According to HSE06 ΔSCF on r2SCAN geometries, an O atom (neighbours Ga at 1.89 Å (which has 4 O), Ga at 1.97 Å (4 O), Zn at 1.97 Å (4 O), Zn at 2.29 Å (4 O); 2.53 Å from the defect) at an O vacancy holding one H (charge +1; as H on metal; the missing O was bonded to 1 Ga and 3 Zn; nearest metals Zn at 1.7 Å, Zn at 2.0 Å, Ga at 2.1 Å, Zn at 2.9 Å and Ga at 3.4 Å) in non-crystalline Ga-Zn oxide of metal composition Ga:Zn = 1:1 (remark: not checked against measurements; a learned potential made the glass; without the cell's charged background, about 0.2 eV higher per unit of positive charge) has an O 1s core-level shift (CLS) from the mean O binding energy in the pristine film of -0.08 eV. At the HSE06 ΔSCF on r2SCAN geometries level, an O atom (neighbours Ga at 1.84 Å (which has 4 O), Ga at 1.85 Å (4 O), Ga at 2.13 Å (5 O)) in amorphous Ga2O3 (defect-free, quenched sample 7) (remark: not checked against measurements; a learned potential made the glass) shows an O 1s core-level shift (CLS) from the mean O binding energy in the pristine film of -0.10 eV. At the LAK ΔSCF on r2SCAN geometries level, an O atom (neighbours Ga at 1.89 Å (which has 4 O), Ga at 1.92 Å (5 O), Zn at 1.92 Å (4 O); H at 2.25 Å; 2.25 Å from the defect) at interstitial H (charge -1; as H on metal; nearest metals Ga at 1.6 Å, Ga at 1.7 Å, Ga at 2.8 Å, Ga at 3.0 Å and Ga at 3.1 Å) in non-crystalline Ga-Zn oxide of metal composition Ga:Zn = 5:1 (remark: not checked against measurements; a learned potential made the glass; usually not the lowest form at this charge; without the cell's charged background, about 0.2 eV higher per unit of positive charge) shows an O 1s core-level shift (CLS) from the mean O binding energy in the pristine film of -0.96 eV. At the r2SCAN ΔSCF level, an O atom (neighbours Ga at 1.94 Å (which has 4 O), Zn at 1.97 Å (4 O), Zn at 2.06 Å (4 O), Zn at 2.13 Å (4 O); 2.93 Å from the defect) at an O vacancy holding one H (charge +1; as H on metal; the missing O was bonded to 1 Ga and 2 Zn; nearest metals Ga at 1.8 Å, Zn at 2.1 Å, Zn at 2.8 Å, Zn at 3.2 Å and Zn at 3.3 Å) in amorphous InGaZnO_x (In/Ga/Zn molar ratio 1/1/4) (remark: not checked against measurements; a learned potential made the glass; without the cell's charged background, about 0.2 eV higher per unit of positive charge) shows an O 1s core-level shift (CLS) from the mean O binding energy in the pristine film of 0.37 eV. At the HSE06 ΔSCF on r2SCAN geometries level, an O atom (neighbours Ga at 1.85 Å (which has 4 O), Ga at 1.86 Å (4 O), Zn at 2.00 Å (4 O); 3.36 Å from the defect) at an O vacancy (charge +2; the missing O was bonded to 2 Ga and 1 Zn; nearest metals Zn at 2.1 Å, Ga at 2.3 Å, Ga at 2.9 Å, Ga at 3.0 Å and Zn at 3.7 Å) in amorphous InGaZnO_x (In/Ga/Zn molar ratio 1/2/1) (remark: not checked against measurements; a learned potential made the glass; without the cell's charged background, about 0.2 eV higher per unit of positive charge) shows an O 1s core-level shift (CLS) from the mean O binding energy in the pristine film of 0.15 eV. According to r2SCAN ΔSCF on HSE06 geometries, an O atom (bonded to 1 H at 0.96 Å, 1 Zn at 2.00 Å and 1 In at 2.29 Å; bonded to the added H; 6.0 Å into the amorphous InGaZn4O7 from the interface) at Sn on Zn's site with added H (charge +3; 6.2 Å into the amorphous InGaZn4O7 from the interface) in a stack of amorphous InGaZn4O7 capped with amorphous Al2O3 (remark: atoms' shifts narrowly missed their lab check; one small model of the interface; includes a wider rearrangement of the stack) has a defect-induced shift in the O 1s binding energy of the same atom of 2.94 eV. At the PBEsol ΔSCF on r2SCAN geometries level, Sc on Mg's site next to interstitial H in MgO in Fm-3m (charge 0, atom: O with 5 Mg at 2.10 to 2.14 Å and 1 Sc at 2.19 Å, 2.2 Å from the defect) (remark: such values missed their lab check) shows an O 1s binding energy shift with respect to the pristine bulk of 0.06 eV. At the PBEsol ΔSCF on HSE06 geometries level, an O atom (bonded to 1 S at 1.54 Å, 1 Al at 1.87 Å and 1 In at 2.43 Å; bonded to the added S; at the interface) at an O vacancy with added S (charge +6; 0.9 Å into the amorphous InGaZnO4 from the interface) in a stack of amorphous InGaZnO4 capped with amorphous Al2O3 (remark: atoms' shifts narrowly missed their lab check; one small model of the interface; includes a wider rearrangement of the stack; an unsure alignment; atoms move off their sites) shows a core-level O 1s binding-energy shift (relative to the mean line inside the atom's own layer without the defect) of 2.95 eV, an initial-state part of the O 1s shift (relative to the mean line inside the atom's own layer without the defect) of 3.44 eV and a final-state (screening) part of the O 1s shift (relative to the mean line inside the atom's own layer without the defect) of -0.49 eV.